First-principles data

polar orthorhombic (Pca21) Hf0.5Zr0.5O2 with Gd on 6.25% of the cation sites and compensating vacancies on 1.56% of the O sites, +2% biaxially strained (111) film, disorder represented by a single Hf15Zr15Gd2O63 SQS, concerted polarization flip along the tetragonal pathway
functional: DFT (LDA)
remark: not checked against measurements; the tetragonal structure is distorted
transition-state energy for polarization switching, relative to the initial polar state: 32.7 meV per formula unit
energy difference between the reversed and initial states at fixed dopant positions: 12.9 meV per formula unit
Psp (half the switching charge along c): 46.0 μC/cm2

SF5Br⁺ → Br⁺ + SF5 in the gas phase
functional: ωB97M-V//ωB97X-D3(BJ)
remark: not checked against measurements
E_diss at 0 K: 2.57 eV

antipolar orthorhombic (Pbca) HfO2 with Co on 3.12% of the cation sites and compensating vacancies on 1.56% of the O sites, stress-free, one quasi-random Hf31CoO63 cell
functional: DFT (r2SCAN)
remark: not checked against measurements
total energy difference with respect to the polar Pca2_1 polymorph: -12.9 meV per formula unit

loss of one H atom from adsorbed CH3C(O)NCH2 to the Ni(111) surface, leaving CH3C(O)NCH* and H*
functional: RPBE//rev-vdW-DF2
remark: not checked against measurements
energy change of the surface reaction, each species adsorbed on its own: 0.19 eV

an isolated pair of neutral He and Lu atoms, lowest electronic state found, positive if the Lu end is positive
functional: scalar-relativistic r²SCAN
electric dipole moment at an internuclear distance of 0.1 Å: -0.12 D
electric dipole moment at an internuclear distance of 0.125 Å: -0.09 D
electric dipole moment at an internuclear distance of 0.15 Å: -0.08 D
electric dipole moment at an internuclear distance of 0.2 Å: -0.08 D
electric dipole moment at an internuclear distance of 0.25 Å: -0.02 D
electric dipole moment at an internuclear distance of 0.3 Å: 0.12 D

a free-standing (100) film of 6 cation layers cut from β (C2/m) Ga2O3, indexed on a 12.2 × 3.0 × 5.8 Å cell, 2×1 cell, with 1 × (3 O replaced by 2 N) on each face per 35 Å² cell
functional: r²SCAN+rVV10
remark: not checked against measurements
average surface M–N_3c bond length: 1.87 Å
average Bader charge of 3-fold coordinated surface N: -1.49 e
average surface M–O_3c bond length: 1.89 Å
average Bader charge of 3-fold coordinated surface O: -1.31 e

cubic yttrium oxide, N_O center, ground-state structure at each charge state q
functional: hybrid DFT (HSE06)
remark: not checked against measurements
change in defect formation energy at -1.5% volumetric strain under hydrostatic deformation, charge state -1, Fermi level at the VBM: 57 meV
change in defect formation energy at +1.5% volumetric strain under hydrostatic deformation, charge state -1, Fermi level at the VBM: -56 meV
change in defect formation energy at -2% biaxial strain in the (001) plane, most favorable orientation, charge state -1, Fermi level at the VBM: 33 meV
change in defect formation energy at +2% biaxial strain in the (001) plane, most favorable orientation, charge state -1, Fermi level at the VBM: -145 meV
strain-induced shift in formation energy for the lowest-energy defect orientation, uniaxial stress along [110], -1% strain, q = -1, EF = E_VBM: -2 meV
strain-induced shift in formation energy for the lowest-energy defect orientation, uniaxial stress along [110], +1% strain, q = -1, EF = E_VBM: -35 meV

Ga-Zn-O in the amorphous phase (Ga:Zn at. ratio 1:1), Ga atom (with a share of the trapped electrons; neighbours O at 1.80, 1.88 and 1.90 Å; nearest metal Zn at 2.56 Å; 1.65 Å from the defect) at an O vacancy (charge 0; the missing O was bonded to 1 Ga and 3 Zn; nearest metals Zn at 1.5 Å, Ga at 1.7 Å, Zn at 1.8 Å, Zn at 2.5 Å and Ga at 3.3 Å)
functional: LAK on r²SCAN geometries
remark: such values missed their lab check; a learned potential made the glass; the sign means little, as η is near 1
gallium-71 quadrupolar coupling C_Q: 17.9 MHz
η (EFG): 0.88

anatase TiO2 with 2 Pb for Ti and 2 O vacancies in 8 formula units, lowest arrangement found, stress-free, space group P-1, the ideal anatase cell's axes a ≤ b
functional: DFT-PBEsol
remark: the same calculation in r2SCAN+rVV10 missed its lab check; the anatase cell is probably only metastable
wavenumber of the soft transverse optical phonon polarised along a: 171 cm⁻¹
soft phonon frequency for polarization along b: 81 cm⁻¹
frequency of the soft mode polarized along c: 98 cm⁻¹
relative contribution of the soft mode to the lattice dielectric constant along a: 0.13
fractional soft-mode contribution to ε_ion along b: 0.18
Δε_soft/ε_ion along c: 0.13

HZO (No. 7), W_Hf–V_Hf, polar orthorhombic phase, Hf and Zr in alternate (001) planes, charge -2, atom: W with 7 O at 1.77 to 2.23 Å, part of the defect
functional: r²SCAN ΔSCF
remark: such values missed their lab check, which had only other elements
W 4f core-level binding energy shift relative to substitutional W on the Hf site in charge state +2: -0.67 eV
initial-state term of ΔEB(W 4f) (reference: W on the Hf site, defect charge +2): -0.75 eV
core-hole screening contribution to the W 4f binding-energy shift with respect to substitutional W_Hf with charge +2: 0.08 eV

breaking of the In-O bond in a cluster model of In2O3, In(OH)2(H2O)-OIn(OH)2(H2O), on reaction with H3PO4 in the aqueous phase, with 3 extra explicit water molecules and 1 M etchant, route where the new group first attaches to the metal
functional: ωB97M-V/SMD//B3LYP-D4
remark: this method missed its lab check; the change with temperature is unreliable; the metal has fewer neighbors than in many solids, so may react far more easily than its film; the metal may hold too few waters; ωB97M-V's barriers on metals are below measured ones; forms with a further bridge, which can be much lower, were left out
free energy of activation ΔG_act (80 °C, max. rise from reactants or any prior minimum): 32.4 kJ mol⁻¹
log₁₀(k_TST/s⁻¹) per bond (80 °C, [etchant] = 1 M): 8.1
free energy of activation ΔG_act (160 °C, max. rise from reactants or any prior minimum): 33.3 kJ mol⁻¹
log₁₀(k_TST/s⁻¹) per bond (160 °C, [etchant] = 1 M): 8.9

cluster of 4 Ni atoms on Cu(111), energetically preferred flat adsorption geometry
functional: r²SCAN+rVV10
shortest intracluster Ni–Ni distance: 2.32 Å
shortest distance to a surface Cu atom: 2.37 Å
cluster charge by Bader (QTAIM) partitioning: 0.07 e
cluster-projected net spin moment, Hirshfeld scheme: 3.6 μ_B
E_adh (vs. isolated cluster at its as-adsorbed geometry, positive if bound): 7.79 eV

V_O near the a-Al2O3/1L-WSe2 interface, 1.7 Å into the amorphous Al2O3 from interface 1, total charge +1, reaction: H in the O vacancy → the vacancy + H on a nearby anion
functional: r²SCAN+rVV10 + transition-state theory with a kT/h prefactor
remark: one path at one site in one model; may include a change elsewhere in the stack; not checked against measurements
log10(kf/s⁻¹) with zero-point energy correction at 125 °C: -5.3
log10(kf/s⁻¹) with zero-point energy correction at 400 °C: 2.4
log10 of the ZPE-corrected reverse rate constant in s⁻¹ at 125 °C: 2.0
log10 of the ZPE-corrected reverse rate constant in s⁻¹ at 400 °C: 6.7

a-Al2O3 with a surface OH coverage of 7.2 per nm², reaction SiMe2(tBu)(NMe2) → SiMe2(tBu)* + NMe2* (SiMe2(tBu)(NMe2) = (tert-butyl)(dimethylamino)dimethylsilane), 1.11 nm² supercell, gas pressure 10 Pa
functional: transition-state theory on ωB97M-V//r²SCAN+rVV10
remark: r2SCAN+rVV10 missed its lab check on sticking probabilities; a lower path may exist; one patch of a glass that a learned potential made; other bonds change too; the slab has a lower form; with estimated vibrations
log10 k_fwd (k_fwd in s⁻¹, adsorbed reactant) at 250 °C: -9.2

dangling bond on a germanium atom with two Ge and one O nearest neighbors, in the vicinity of the Al2O3/Ge(001) interface, 0.3 Å into the Ge from interface 2, the lower (001) face of Ge against Al2O3, total charge 0, reaction: Ge-H → bare Ge + H in a nearby bond
functional: HISS
remark: one path at one site in one model; not checked against measurements
Ea (forward): 2.22 eV
reverse activation energy: 0.48 eV
ΔE_rxn: 1.75 eV

amorphous SiO2 surface with a Si-CH3 density of 4.1 nm⁻², reaction RuO4 → RuO4* (with its Ru=O added across a bond of the surface's Si, which opens), 1.45 nm² periodic slab model
functional: r²SCAN+rVV10
remark: not checked against measurements; may include the release of crowding strain; one patch of a glass that a learned potential made; the slab may have a lower form
reaction energy from the separated reactants to the adsorbed products: 0.41 eV

O out-diffusion at the Rh(111) surface, 1.8 at./nm² of O, subsurface-to-surface migration between the most stable sites, starting depth up to 2.15 Å
functional: RPBE on rescaled rev-vdW-DF2 geometries
effective barrier for the overall process, ZPE not included: 0.45 eV

cubic Laves phase Al2Lu (Fd-3m), (110) top surface, current along [1-10], single crystal with fully diffuse surfaces
functional: r²SCAN + a Boltzmann size-effect model
remark: not checked against measurements; its bulk resistivity comes from a calculation that missed its lab check
electrical resistivity at T = 295 K for a square cross-section interconnect line with 5 nm width: 49.0 micro-ohm cm
electrical resistivity at T = 295 K for a square cross-section interconnect line with 10 nm width: 34.6 micro-ohm cm
electrical resistivity at T = 295 K for a square cross-section interconnect line with 20 nm width: 27.4 micro-ohm cm

intermediate in the aqueous oxidation of the Si-H bond of Si(OH)2F-H by HO2⁻, 3 further explicit waters, etchant at 1 mol/L, multistep oxidation; at this point: adduct
functional: B3LYP-D4/C-PCM
distance between the central Si and the leaving H: 1.491 Å

Br-covered Al(110) at a coverage of 17.8 Br atoms/nm², starting from the clean surface, in-plane supercell area: 0.90 nm2
functional: rev-vdW-DF2//r²SCAN+rVV10
remark: a rebuilt layer, which a real surface needn't reach; r2SCAN+rVV10 missed its lab check on level shifts
electronic work function: 5.55 eV
work-function difference, modified minus unmodified surface: 1.29 eV

monoclinic HfO2 (P21/c), La on Hf's site, charge 0, spin 1/2, about C1 symmetry, nucleus: Hf with 7 O at 2.03 to 2.22 Å, 3.12 Å from the atom with the most spin
functional: PBEsol on HSE06 geometries
remark: the isotropic part lacks core polarization
isotropic hyperfine coupling constant of ¹⁷⁷Hf: -6.70 MHz
axial hyperfine constant b of hafnium-177 with A∥ = a + 2b: -0.23 MHz

HfSiO4 (I41/amd), Sn on Hf's site
functional: DD-RSH-CAM
remark: this charge state isn't settled
nearest-neighbour Sn–O distance, charge state -2: 2.30 Å
Sn displacement from the ideal lattice site, charge state -2: 0.00 Å

Cs single atom + V_S(top) in free-standing 1H-WS2 monolayer, adsorbed from above
functional: r²SCAN+rVV10
Cs Bader charge: 0.87 e
local magnetic moment on the Cs atom from Hirshfeld partitioning: 0.01 μ_B
net spin moment: 1 μ_B
nearest-neighbor Cs–S distance: 3.65 Å
nearest-neighbor Cs–W distance: 4.04 Å

[Sn(OH)4(H2O)2](aq) + C2H2O4 ⇌ [Sn(C2O4)(OH)2(H2O)2](aq) + 2 H2O, ligand, in any protonation state: oxalate
functional: r²SCAN-D4/SMD//B3LYP-D4 with no outer waters
remark: not checked against measurements, and ωB97M-V/SMD's mean absolute error on binding constants is 8.1 log units
decimal logarithm of the equilibrium constant K at 25 °C: 10.4

bare (001) face of TiSi2 in the C54 structure (Strukturbericht notation), MoO2Cl2 adsorbed on a full inhibitor layer of pyridine (bound by pyridine → C5H4N* + H*; 3.8 per nm²), 1.57 nm² supercell, gas pressure 10 Pa
functional: transition-state theory on optB88-vdW//r²SCAN+rVV10
remark: not checked against measurements; it binds more strongly between the inhibitors; the adsorbed precursor is ionized, so this holds only at about one per cell; the slab has a lower form; with estimated vibrations
log10 of the equilibrium site occupancy (fraction of sites) by the intact molecule at 400 °C, neglecting reactions: -3.3

CrB-type calcium monosilicide, no grain boundaries, completely diffuse surface scattering, orientation average
functional: PBEsol + a Boltzmann size-effect model
remark: not checked against measurements; its bulk resistivity comes from a calculation that missed its lab check
electrical resistivity at T = 295 K for a square cross-section interconnect line with 5 nm width: 97.2 micro-ohm cm
electrical resistivity at T = 295 K for a square cross-section interconnect line with 10 nm width: 66.4 micro-ohm cm
electrical resistivity at T = 295 K for a square cross-section interconnect line with 20 nm width: 50.8 micro-ohm cm
electrical resistivity at T = 295 K for a square cross-section interconnect line with 50 nm width: 41.8 micro-ohm cm

a-SiC:H (42 at.% H, Si40C44H60), reaction Si-H + H2O → Si-OH + H2 of one molecule with one Si-H bond, at one 1.48 Å bond picked as typical, with the attacked Si bonded to H at 1.48, C at 1.92, C at 1.93 and C at 2.03 Å, and the leaving H to 1 Si, at the transition state
functional: r²SCAN+rVV10
remark: the glass is a bond-switching model
partial-Hessian imaginary frequency (remaining host atoms fixed): 1073 cm⁻¹
distance between the attacked Si and the leaving H: 1.79 Å
internuclear distance r between the attacked silicon and the oxygen of the attacking molecule: 1.94 Å
distance between the O of the molecule and the transferred H: 1.20 Å
d(H_leaving–H_transferred): 1.01 Å

interstitial H near the interface of monoclinic ZrO2(001) on amorphous SiO2, 4.7 Å into the monoclinic ZrO2 from interface 1, bonded to 1 O at charge +1, bonded to 3 Zr at charge -1
functional: hybrid DFT (HSE06)
remark: one site in one model; this method missed its lab check
trap energy above the monoclinic ZrO2 valence band, +1/-1 transition: 3.98 eV
ε(+1/-1) below the conduction band minimum of monoclinic ZrO2: 1.23 eV
Et − Ev (+1/-1), a-SiO2: 4.53 eV
energy from the +1/-1 transition level up to the amorphous SiO2 CBM: 2.94 eV

rock-salt lanthanum bismuthide, DFT-r2SCAN optimised crystal structure
functional: LAK + Boltzmann transport with a constant mean free path
remark: the same calculation in r2SCAN missed its lab check; without dispersion, so weakly bound layers or chains may lie too far apart; its Fermi surface is small, so slight doping could change this greatly; the mean Hall coefficient's sign depends on the scattering that is assumed
295 K ordinary Hall coeff. (low field, − for electrons, + for holes): -35.9 ×10⁻¹⁰ m³/C

CH3CH* → CH2CH* + H* on Co/Si-terminated CoSi2(110)
functional: harmonic transition-state theory on r²SCAN+rVV10//rev-vdW-DF2
remark: the same calculation in rev-vdW-DF2 missed its lab check on barriers
log10 of the forward rate constant in s⁻¹ at 200 °C: 9.0
log10 of the forward rate constant in s⁻¹ at 300 °C: 9.6
log10 of the forward rate constant in s⁻¹ at 400 °C: 10.0
log10(k_rev/s⁻¹) at 300 °C, per site at unit coverages: 10.4

gas-phase HfF4···Zn(C2H5)2 adduct formed prior to ligand exchange to Hf(C2H5)F3 and Zn(C2H5)F, multiplicity: singlet
functional: r²SCAN-D4//ωB97X-D3(BJ)
remark: not checked against measurements
H_rel (298 K, separated reactants as zero): -30.6 kJ mol⁻¹

wurtzite GaN with Mg on 12.5% of the cation sites and Ti on 12.5% of the cation sites, stress-free, one quasi-random Ga36Mg6Ti6N48 cell, uniform polarization reversal through the layered hexagonal structure
functional: r²SCAN+rVV10
remark: not checked against measurements
transition-state energy for polarization switching, relative to the initial polar state: 292.2 meV per formula unit
energy difference between the reversed and initial states at fixed dopant positions: -0.4 meV per formula unit
Psp (half the switching charge along c): 129.0 μC/cm2